DFT results

Compound	Symmetry	Method	Magnetization M [μB per atom]
orthorhombic VPO4	Cmcm	DFT-r2SCAN	0.0
Cs2RaO2	R-3m	r2SCAN+rVV10	0.0
PbY2F8	C2/m	r2SCAN+rVV10	0.0
VRu3	P21/m	DFT-r2SCAN	0.0
Mg3AsP	P3m1	DFT-r2SCAN	0.0
Rh5Cu3Be8	Pm-3m	DFT-r2SCAN	0.0
Ni5BeB2	I4/mcm	DFT-r2SCAN	0.0
RbFe(CO3)2	R3	r2SCAN+U+rVV10	0.0
MnB4	Pnnm	DFT-r2SCAN	0.0
RbThZrP3	P21/m	HSEsol	0.0
Cr5Si3	I4/mcm	DFT-r2SCAN	0.0
Hf2V4Al3C3	C2/c	DFT-r2SCAN	0.0